N_O-C_O in ferroelectric orthorhombic hafnium(IV) oxide (charge +3, at a 3-fold site of O, C1 symmetry, atom: the defect's N, with 1 C and 3 Hf as neighbours) was studied in r²SCAN (remark: the structure may be metastable in r2SCAN), where its largest principal self-force constant with all other atoms frozen equals 60.8 eV/Å², its intermediate principal value of the onsite force-constant tensor Φii (all other atoms clamped) equals 25.2 eV/Å² and its minimum principal value of the onsite force-constant tensor Φii (all other atoms clamped) equals 6.06 eV/Å².
Ge on Si's site next to interstitial Na in α-quartz SiO2 (space group P3221) (net spin 1 μB at charge 0 and 0 μB at charge -1, in a metastable form at charge 0) was studied in DD-r²SCAN (remark: it has rearranged away from the named sites; one charge is never the lowest (negative U); such values missed their lab check), where its vertical transition energy for radiative electron capture, initial charge state 0 equals 3.21 eV, its vertical defect-to-conduction-band transition energy, initial charge -1 equals 6.17 eV, its vertical PL energy, valence band hole captured by the defect at q = -1 equals 4.41 eV and its vertical optical ionization energy, hole to the valence band, initial charge state 0 equals 7.37 eV.